DFT results

r2SCAN with HSE06 band edges run on Dy2O3 (space group Ia-3), Ar_i (remark: the carriers may be the host's own; a lower state may be missing; a further charge may be stable) finished: most positive thermodynamically stable charge state = 0.00 e, lowest stable defect charge state = -1 e
r2SCAN with HSE06 band edges run on TiZrPb2O6 (space group R3m), Ni_Ti (remark: a charge may not be stable; this method missed its lab check) finished: most positive thermodynamically stable charge state = 2 e